Calculated properties

ZrInZn2 (space group P4/mmm) by r²SCAN => ΔEf -0.36 eV/atom